Calculated properties

Q: What does r2SCAN give for monoclinic Pt6Si5(10-1) surface in #11?
A: The surface energy is 1.67 J/m2.

Task: estimate the r2SCAN result for monoclinic Rh4InAs3(102) surface in #6.
Answer: surface energy 1.27 J/m2

Q: What does r2SCAN give for orthorhombic MnFe(111) surface in #51 (remark: perhaps lowered by a distortion)?
A: The surface energy is 1.68 J/m2.

Task: estimate the r2SCAN result for chalcopyrite ZnSnAs2(110) surface in #122.
Answer: surface energy 0.67 J/m2

Q: What does r2SCAN give for cubic WSi(111) surface in #198?
A: The surface energy is 2.50 J/m2.

Task: estimate the r2SCAN+rVV10 result for triclinic ordered AgI1.5Br0.5(010) surface in #2.
Answer: surface energy 0.18 J/m2

Task: estimate the r2SCAN+rVV10 result for trigonal AlSiTe3(0001) surface in #162.
Answer: surface energy 0.14 J/m2

Task: estimate the r2SCAN result for monoclinic Y3Zr2N4(201) surface in #12.
Answer: surface energy 1.57 J/m2

Task: estimate the r2SCAN result for cubic Dy4CoCd(331) surface in #216 (ISPIN = 1).
Answer: surface energy 1.20 J/m2

Task: estimate the r2SCAN+rVV10 result for the (20-1) surface of As2Te2S in C2/m.
Answer: surface energy 0.30 J/m2

Q: What does r2SCAN give for Cr3Si-type Mo3Si(111) surface?
A: The surface energy is 3.05 J/m2.

Q: What does r2SCAN give for the (213) surface of TiFePt2 in I4/mmm?
A: The surface energy is 2.38 J/m2.